DFT results

* Ru(0001) slab with an ordered (2×2) overlayer of O adatoms in threefold hcp positions (¼ monolayer), surface Ru atom (bonded to O and 9 Ru, and to N of the adsorbate; 1.0 Å below the adsorbate-free surface's top heavy atom; one of 2 alike) beside the adsorbed product of the step Hf(NMe2)4 → Hf(NMe2)3* + NMe2*, coverage 0.99 per nm²: r2SCAN ΔSCF on r2SCAN+rVV10 geometries (remark: its lab check passed, but had no case like this; the product may have lower forms) ruthenium 3d5/2 electron binding energy below the Fermi level after calibration against a single experimental peak 280.23 eV, ruthenium 3d5/2 core-electron binding energy shift (ΔCEBE) from the same level in the substrate 0.24 eV, Ru 3d5/2 XPS shift due to initial-state effects, measured from the substrate's own peak 0.24 eV, ΔBE_final(Ru 3d5/2) vs. substrate peak 0.00 eV
* bare RuAl(110), surface Ru atom (bonded to 6 Al and 4 Ru, and to 2 C of the adsorbate; 0.2 Å above the adsorbate-free surface's top heavy atom; one of 2 alike) beside reacted Mo(CO)6 (split into C5MoO5 (on Al and Ru) and CO (on Al and Ru)), coverage 1.00 per nm²: r2SCAN ΔSCF on r2SCAN+rVV10 geometries (remark: its lab check passed, but had no case like this; its calibration, in a metal, may not carry over; other products may be lower) ruthenium 3d5/2 electron binding energy below the Fermi level after calibration against a single experimental peak 279.11 eV